Computed values

Calculations on tetragonal Al2Co3 (space group P4/mmm) with SevenNet-0 (machine-learned potential) yield an energy of formation of -0.47 eV per atom.
Calculations on monoclinic CrN2Ta2W (space group P21/m) with SevenNet-0 (machine-learned potential) yield an energy of formation of -0.77 eV per atom.